At the r²SCAN+rVV10 with HSE06 band edges level, Pr on Ca's site in SrCa2Se3 (P-3m1) (in the growth that favours it most) shows a ΔEf(q = +1) with the Fermi energy at the VBM of -2.21 eV and a ΔEf(q = 0) with the Fermi energy at the VBM of 0.63 eV.

At the hybrid DFT (HSE06) level, a fluorine monovacancy in monoclinic Zr(PO4)F (C2/c) (remark: further charges may be stable) shows a trap level Et − Ev (+1/0) of 4.54 eV, a trap depth Ec − Et (+1/0) of 1.60 eV, a trap level Et − Ev (0/-1) of 4.95 eV and a trap depth Ec − Et (0/-1) of 1.18 eV.

At the r²SCAN+rVV10 with HSE06 band edges level, a nitrogen-on-tellurium substitution in trigonal Ge3TeSe2 (P3m1) (in the growth environment that most promotes this defect) shows a ΔEf(q = 0) with the Fermi energy at the VBM of 1.94 eV and a ΔEf(q = -1) with the Fermi energy at the VBM of 1.94 eV.

According to r²SCAN+U+rVV10, trigonal CdMn2Br6 (P-31m) has a volume per atom of 27.5 Å3/atom.